Crystal  Symmetry  Functional  Result
Rb2Mo(IO3)6  R-3, No. 148  r2SCAN shifted to the HSE06 gap  long-wavelength refractive index 2.04; optical dielectric constant 4.15; refractive index n (λ = 589 nm) 2.12; birefringence Δn at long wavelengths 0.010; birefringence at 589 nm 0.025; E_onset (direct absorption, α = 1/μm) 2.65 eV
AgGaP2Se6  Pbca, No. 61  r2SCAN+rVV10 shifted to the HSE06 gap  long-wavelength refractive index 2.63; optical dielectric constant 6.93; refractive index n (λ = 589 nm) 2.87; birefringence Δn at long wavelengths 0.220; birefringence at 589 nm 0.301; E_onset (direct absorption, α = 1/μm) 2.73 eV
Rb3Ac2BiSe6  C2/m, No. 12  r2SCAN shifted to the HSE06 gap with spin–orbit coupling  long-wavelength refractive index 2.41; optical dielectric constant 5.83; refractive index n (λ = 589 nm) 2.70; birefringence Δn at long wavelengths 0.150; birefringence at 589 nm 0.239; Abbe value 4.1
C30H46  P-1, No. 2  r2SCAN+rVV10 shifted to the HSE06 gap  long-wavelength refractive index 1.67; optical dielectric constant 2.78; refractive index n (λ = 589 nm) 1.69; birefringence Δn at long wavelengths 0.103; birefringence at 589 nm 0.118; Abbe value 41
TmAlCO  P63mc  r2SCAN shifted to the HSE06 gap  long-wavelength refractive index 2.48; optical dielectric constant 6.16; refractive index n (λ = 589 nm) 2.63; birefringence Δn at long wavelengths 0.203; birefringence at 589 nm 0.272; E_onset (direct absorption, α = 1/μm) 3.33 eV
C8H14CdO12  P-1  r2SCAN+rVV10 shifted to the HSE06 gap  long-wavelength refractive index 1.64; optical dielectric constant 2.69; refractive index n (λ = 589 nm) 1.67; birefringence Δn at long wavelengths 0.364; birefringence at 589 nm 0.403; Abbe value 33
SbICl4  P1, No. 1  r2SCAN+rVV10 shifted to the HSE06 gap  long-wavelength refractive index 2.23; optical dielectric constant 4.96; birefringence Δn at long wavelengths 1.095; birefringence at 589 nm 0.592; E_onset (direct absorption, α = 1/μm) 1.74 eV; computed E_onset − Eg 0.00 eV
RbCrUO6(NO3)  P2_1/c, No. 14  r2SCAN shifted to the HSE06 gap  long-wavelength refractive index 1.82; optical dielectric constant 3.33; refractive index n (λ = 589 nm) 1.88; birefringence Δn at long wavelengths 0.030; birefringence at 589 nm 0.047; Abbe value 19
Bi3ScO6  R-3, No. 148  r2SCAN shifted to the HSE06 gap  long-wavelength refractive index 2.31; optical dielectric constant 5.32; refractive index n (λ = 589 nm) 2.41; birefringence Δn at long wavelengths 0.075; birefringence at 589 nm 0.105; Abbe value 17
LaGdCu2O2Se2  P4mm, No. 99  r2SCAN shifted to the HSE06 gap  long-wavelength refractive index 2.62; optical dielectric constant 6.86; refractive index n (λ = 589 nm) 2.83; birefringence Δn at long wavelengths 0.096; birefringence at 589 nm 0.158; E_onset (direct absorption, α = 1/μm) 2.49 eV
Mg6Bi3Sb  Cmc2_1, No. 36  r2SCAN shifted to the HSE06 gap with spin–orbit coupling  long-wavelength refractive index 3.73; optical dielectric constant 13.9; refractive index n (λ = 589 nm) 4.26; birefringence Δn at long wavelengths 0.205; birefringence at 589 nm 0.131; E_onset (direct absorption, α = 1/μm) 0.40 eV
Mn(SCN)2·4H2O  P2_1/c, No. 14  r2SCAN+rVV10 shifted to the HSE06 gap  long-wavelength refractive index 1.66; optical dielectric constant 2.76; refractive index n (λ = 589 nm) 1.69; birefringence Δn at long wavelengths 0.268; birefringence at 589 nm 0.290; Abbe value 38
Y2MnN3  Immm  r2SCAN shifted to the HSE06 gap  long-wavelength refractive index 3.25; optical dielectric constant 10.6; refractive index n (λ = 589 nm) 3.27; birefringence Δn at long wavelengths 0.656; birefringence at 589 nm 1.022; E_onset (direct absorption, α = 1/μm) 1.31 eV
La4FeOS6  P6_3mc, No. 186  r2SCAN shifted to the HSE06 gap  long-wavelength refractive index 2.41; optical dielectric constant 5.79; refractive index n (λ = 589 nm) 2.53; birefringence Δn at long wavelengths 0.083; birefringence at 589 nm 0.168; E_onset (direct absorption, α = 1/μm) 2.71 eV
CsLaCdS3  Cmcm, No. 63  r2SCAN+rVV10 shifted to the HSE06 gap  long-wavelength refractive index 2.16; optical dielectric constant 4.66; refractive index n (λ = 589 nm) 2.25; birefringence Δn at long wavelengths 0.101; birefringence at 589 nm 0.119; Abbe value 16
Cs2Sb2O5  P1, No. 1  r2SCAN shifted to the HSE06 gap  long-wavelength refractive index 1.77; optical dielectric constant 3.14; refractive index n (λ = 589 nm) 1.81; birefringence Δn at long wavelengths 0.073; birefringence at 589 nm 0.082; Abbe value 28